Simulation summary

PBEsol run on tetragonal Mn-Fe-Ni compound MnFeNi₆ [P4/mmm, No. 123], uniaxial strain ε = +3.6% along [001] finished: net spin moment = 1.24 μ_B/atom
HSE06@PBE run on monoclinic HZO (HfZrO₄) [Pc, No. 7], +1.5% biaxial strain parallel to (100) finished: calculated minimum direct band gap = 6.205 eV
MS2 run on antiperovskite Ca₃GeN finished: average DOS within approximately ±0.2 eV of the Fermi level = 0.728 states/eV per atom
PBE run on orthorhombic magnesium zinc oxide (MgZn₂O₃) [Imm2, No. 44], +3% biaxial strain in (001), no Poisson relaxation finished: mean NN distance = 2.031 angstrom, distance from magnesium to the closest atom in its first coordination shell = 2.023 angstrom, largest Mg–ligand distance in the first coordination shell = 2.030 angstrom